Crystal, System, Method, Remark, Result
adsorbate-free Pt(111), surface Pt atom (bonded to 12 Pt; 2.3 Å below the surface's top heavy atom; one of 16 alike), PBEsol ΔSCF on r2SCAN+rVV10 geometries, -, "binding energy of the Pt 4f7/2 photoemission line (zero at the Fermi level, calibrated using one measured line) 71.02 eV; XPS chemical shift of Pt 4f7/2 from the substrate component -0.04 eV"
"O-precovered Ru(0001) (0.25 ML, hcp sites, 2×2)", "Pt atom (bonded to 5 C, and to O of the surface) of intact adsorbed Pt(MeCp)Me3, θ = 0.99 nm⁻²", r2SCAN ΔSCF on r2SCAN+rVV10 geometries, "its lab check passed, but had no case like this; partly dissociated, with a bond stretched by over 18%; its calibration, in a metal, may not carry over; less sure for a transition metal in a compound", "binding energy of the Pt 4f7/2 photoemission line (zero at the Fermi level, calibrated using one measured line) 73.09 eV"